Calculated properties

Formula  Space group  Case  Method  Remark  p-orbital spin population in the atom's PAW sphere [electrons]
monoclinic HfO2  P21/c  Rh on Hf's site, charge 0, spin 1/2, about C1 symmetry, nucleus: O with 3 Hf at 2.08 to 2.13 Å, 2.67 Å from the atom with the most spin  DFT-HSE06  -  0.052
α-Al2O3  R-3c, #167  Mg atom occupying an Al lattice site complexed with an Y atom occupying an Al lattice site, charge 0, spin 1/2, about C1 symmetry, nucleus: O with 2 Al at 1.85 to 1.92 Å, 1 Mg at 2.00 Å and 1 Y at 2.11 Å, 2.22 Å from the atom with the most spin  DFT-HSE06  -  0.250
monoclinic O2Zr  P21/c, #14  Sc atom occupying a Zr lattice site, charge 0, spin 1/2, about C1 symmetry, nucleus: O with 2 Zr at 2.02 to 2.13 Å and 1 Sc at 2.06 Å, 2.79 Å from the atom with the most spin  DFT-HSE06  a lower, rearranged state exists  0.024
low quartz (O2Si)  -  Hf atom occupying a Si lattice site complexed with a P atom occupying a Si lattice site, charge 0, spin 1/2, about C1 symmetry, nucleus: O with 1 P at 1.58 Å and 1 Hf at 1.98 Å, 1.58 Å from the atom with the most spin  DFT-HSE06  this charge is never the stable one  0.012
cubic O3Y2  Ia-3, #206  Ca atom occupying an Y lattice site complexed with a Hf atom occupying an Y lattice site, charge +1, spin 1/2, on the Y site with 6 O at a mean 2.28 Å and the Y site with 6 O at a mean 2.28 Å, about C1 symmetry, nucleus: O with 4 Y at 2.22 to 2.37 Å, 2.99 Å from the atom with the most spin  DFT-HSE06  -  0.037
wurtzite AlN  P63mc  Ru on Al's site, charge +2, spin 1/2, about Cs symmetry, nucleus: N with 1 Ru at 1.86 Å and 3 Al at 1.96 to 2.01 Å, 1.86 Å from the atom with the most spin  DFT-HSE06  -  0.057